Computed values

In2F3 (space group C2/m); DFT-HSE06; theoretical band gap Eg 1.67 eV
TaMnIrNi (space group Pmmm); DFT-PBEsol; theoretical band gap Eg 0.00 eV
eta-AuSn4 (space group Ccce), +3% uniaxial strain along [010]; r²SCAN+D3(BJ); theoretical band gap Eg 0.00 eV
PtGa (space group Pm-3m); DFT-HSE06; theoretical band gap Eg 0.00 eV; vs experimental value: PtGa (B20, P213): band gap 0 eV (a metal, no gap)
CrFe4Rh (space group F-43m), +0.75% equibiaxial strain in (001); DFT-PBEsol (remark: doubtful); theoretical band gap Eg 0.00 eV
La2SeO5 (space group Aem2); r²SCAN+rVV10; theoretical band gap Eg 3.79 eV
As2InSe4Cl (space group C2/m); DFT-r2SCAN; theoretical band gap Eg 1.01 eV
TaRuCoGa (space group P-43m); PBEsol+DMFT; theoretical band gap Eg 0.00 eV
ordered Mg0.5Zn0.5S0.875Se0.125 (space group P3m1), -1.5% equibiaxial strain in (10-10); DD-RSH-CAM; theoretical band gap Eg 3.79 eV
Ag3AuO6 (space group P1); PBEsol+D3(BJ); theoretical band gap Eg 0.31 eV
CaPb2Hf3O9 (space group Cmmm), under an applied pressure of 1.5 GPa; vdW-DF-cx; theoretical band gap Eg 2.94 eV
NbTi6Mo (space group P4/mmm); DFT-r2SCAN; theoretical band gap Eg 0.00 eV
Ca2LaAg2In7 (space group R-3m); DFT-HSE06; theoretical band gap Eg 0.00 eV
CuAlF4 (space group P-43m), at 4 GPa; WC; theoretical band gap Eg 0.60 eV
Pd3S (space group Cmcm), -1% equibiaxial strain in (010); r²SCAN-L; theoretical band gap Eg 0.00 eV
RuNi2Pt2Pd (space group I4mm); DFT-HSE06; theoretical band gap Eg 0.00 eV
In3VO7 (space group R3m); r²SCAN50; theoretical band gap Eg 7.63 eV
Ir3NiCu2 (space group P4mm); DFT-r2SCAN; theoretical band gap Eg 0.00 eV
YFeB (space group P4/nmm), +2% biaxial strain in the (001) plane; PBEsol+DMFT; theoretical band gap Eg 0.00 eV
CsAlAsH (space group P3m1), +2.4% biaxial (0001) strain at constant perpendicular cell length; SCAN; theoretical band gap Eg 1.95 eV
R-diniobium pentoxide, +1.2% uniaxial strain parallel to [001]; GLLB-SC; theoretical band gap Eg 4.80 eV; vs experimental value: unstrained Nb2O5 (orthorhombic, Pbam): band gap 3.5 eV
ordered Nb0.8Ta0.2C (space group I4/m); LDA (VWN); theoretical band gap Eg 0.00 eV
Lu2NBi (space group P4/nmm), under an applied pressure of 4 GPa; HISS (remark: doubtful: the k-points may have missed a band edge, or a crossing of bands); theoretical band gap Eg 0.24 eV
Ga2Se2Te (space group I4_1md), +1.5% equibiaxial strain in (001); r²SCANh; theoretical band gap Eg 2.70 eV
Pb2ZrO4 (space group I4/mmm), in the unit cell of Ba2ZrO4; DFT-HSE06; theoretical band gap Eg 2.75 eV
SiCP2 (space group P2_1); DFT-HSE06; theoretical band gap Eg 0.00 eV
TaNb2MoS8 (space group P-6m2); HSEsol; theoretical band gap Eg 0.00 eV
TaNb4P5 (space group R-3m), at 6 GPa; rev-vdW-DF2; theoretical band gap Eg 0.00 eV
rorisite (CaFCl); evGW@r²SCAN; theoretical band gap Eg 10.24 eV
C7H8O2Te (space group P-1), +0.75% uniaxial strain parallel to [010]; r²SCAN+rVV10; theoretical band gap Eg 2.18 eV
Ti5AlC2 (space group P-6m2); WC; theoretical band gap Eg 0.00 eV
AlGa3Sn4Se4 (space group Pm); rVV10; theoretical band gap Eg 0.00 eV